Computed values

| formula | case | method | mean separation of the defect's carbon atom from 2 neighbouring silicon atoms [Å] |
|---|---|---|---|
| α-quartz SiO₂ | defect pair of a C-on-O substitution and the Cu interstitial (C(O)–Cuᵢ), charge 0, C1 symmetry | PBEsol at r²SCAN's lattice | 1.765 |